Computed values

Compound; Symmetry; Functional; Result
monoclinic NiPtAs4; P21/c, #14; r2SCAN meta-GGA; calculated E_g 0.0 eV
orthorhombic LaCe2RhPd2Pb3; Amm2, #38; r2SCAN meta-GGA; "principal EFG component V_zz at the Pd site 16.4 ×10²¹ V/m²; quadrupole asymmetry parameter for palladium 0.03; modulus of the palladium nuclear quadrupole coupling e²Qq/h 262 MHz; maximum palladium nuclear quadrupole resonance (NQR) frequency 78.4 MHz"